Task: estimate the r²SCAN result for GaYN2 (No. 115) (ε_biax = -2% in the (001) plane).
Answer: mean electron mass 0.24 m_e

Q: What does r²SCAN give for AgIrMoW (No. 25)?
A: The energy of formation is 0.22 eV/atom.

Q: What does PET-OMAD-S (machine-learned potential) give for rock-salt LaP (No. 225) (pressure: 8 GPa) (remark: without LO-TO splitting)?
A: The top optical phonon is 178 cm-1.

When unstrained CdTe (cubic, F-43m) is measured, the band gap is 1.45 eV.
Q: What does LDA give for CdTe (ε_biax = +2.25% in the (111) plane)?
A: The computed smallest direct gap is 0.444 eV.

Q: What does GGA-PBE give for MoP (No. 109)?
A: The density of states within about 0.2 eV of the Fermi level is 0.626 states/eV per atom and the mean Fermi velocity is 3.862 10⁵ m/s.

Q: What does GW (G₀W₀@PBEsol) give for B2NP (No. 115)?
A: The computed band gap is 1.33 eV.

Task: estimate the GGA-PBEsol result for Cu2InSb (No. 187).
Answer: phonon-limited resistivity at 300 K 7.1 μΩ cm

Q: What does r²SCAN give for rock-salt TaC (remark: doubtful)?
A: The density of states within about 0.4 eV of the Fermi level is 0.288 states/eV per atom.